Computed values

At the DFT-r2SCAN level, an H atom (neighbours In at 1.76 Å (which has 5 O), In at 2.22 Å (6 O); nearest O at 2.16 and 2.41 Å) at interstitial H (charge -1; as H on metal; nearest metals In at 1.8 Å, In at 2.2 Å, Ga at 2.3 Å, In at 2.6 Å and Ga at 3.5 Å) in amorphous InGaO_x (In/Ga = 2/1) (remark: such values missed their lab check, which had only other elements; a learned potential made the glass; usually not the lowest form at this charge) shows a ²H quadrupole coupling C_Q (eQV_zz/h) of 0.050 MHz and an asymmetry η_Q of the quadrupole coupling tensor of 0.32. At the r2SCAN+rVV10 level, one calcium atom on a free-standing graphene sheet with a double-vacancy defect (at its adsorption site) (remark: this method missed its lab check) shows a distance of the atom from the monolayer mid-plane of 1.71 Å. At the transition-state theory on rev-vdW-DF2//r2SCAN+rVV10 level, the reaction [C2H5O]* + RuCp2 → C5H5* + [C2H5O]Ru(C5H5) (RuCp2 = bis(cyclopentadienyl)ruthenium) at a full inhibitor layer of ethanol (bound by EtOH → C2H5O* + ½ H2; 5.7 per nm²), less one molecule per cell, on clean (0001) surface of ruthenium (in-plane cell area 1.57 nm², pressure of the gas 10 Pa) (remark: not checked against measurements; a lower path may exist; an inhibitor lifts off the surface, over an unknown barrier; from a constrained structure, not a true saddle; the separated products may be too high; with estimated vibrations) shows a log₁₀ of the net reaction rate per surface site (s⁻¹) at 150 °C, side reactions ignored of -17.3, a log₁₀ of the net reaction rate per surface site (s⁻¹) at 250 °C, side reactions ignored of -14.1 and a log₁₀ of the net reaction rate per surface site (s⁻¹) at 350 °C, side reactions ignored of -11.9. According to DD-r2SCAN, an interstitial N atom in monoclinic gallium(III) oxide (net magnetization 0 μB (q = +3), 1 μB (q = +2), metastable geometry for q = +3) (remark: the same atoms are lower as another defect; such values missed their lab check) has a vertical emission energy for radiative electron capture at charge state +3 of 2.05 eV and a vertical defect-to-conduction-band transition energy, initial charge +2 of 5.43 eV. At the DD-r2SCAN level, interstitial C in wurtzite AlN (P63mc) (net spin 0 μB at charge +2 and 1 μB at charge +1, in a metastable form at charge +2) (remark: such values missed their lab check) shows an E(q = +2, R_eq of q = +1) − E(q = +2, R_eq of q = +2) of 1.46 eV and an E(q = +1, R_eq of q = +2) − E(q = +1, R_eq of q = +1) of 1.55 eV. According to ωB97X-D3(BJ), the addition reaction VOCl3 + H2 → VH(OH)Cl3 in the gas phase has a V partial charge in the first reactant (Hirshfeld scheme) of 0.45 e, a length of the reacting H–H bond in the second reactant of 0.76 Å and a second-reactant H–H Mayer bond order for the bond that reacts of 1.00. According to PBE0-D3(BJ), the gas-phase reaction In(NEtMe)3 + NH3 → In(NH2)(NEtMe)2 + HNEtMe (remark: not checked against measurements) has a ΔrH(298 K) of -1.7 kJ mol⁻¹ and a reaction entropy ΔS_r (298 K, 1 bar) of 46 J/(mol K). At the LAK on r2SCAN geometries level, an O atom (bonded to 1 In and 2 Ga; 3.11 Å from the defect) at interstitial H (charge -1; as a hydroxyl; nearest metals Ga at 2.5 Å, In at 2.6 Å, Ga at 2.8 Å, In at 3.2 Å and In at 3.3 Å) in amorphous InGaO_x (In/Ga = 1/1) (remark: such values missed their lab check; a learned potential made the glass; metals trap two of the electrons, and in HSE06 such forms are almost never as stable as charge +1) shows a ¹⁷O quadrupolar coupling constant C_Q of -4.18 MHz.